DFT results

Ti$_{2}$Se$_{3}$ (C2/c, no. 15) by r2SCAN meta-GGA -> Fermi-level density of states 0.37 per eV per atom
Sc6SbAs2P3 (C2/m) by r2SCAN meta-GGA -> Fermi-level density of states g(E$_{F}$) in the presence of SOC 0.13 per eV per atom
6H-rubidium manganese trichloride by r2SCAN+U+rVV10 -> theoretical band gap E$_{g}$ 4.7 eV
Sr$_{4}$SnAt$_{4}$ (C2/m, no. 12) by r2SCAN+rVV10 -> theoretical band gap E$_{g}$ 0.6 eV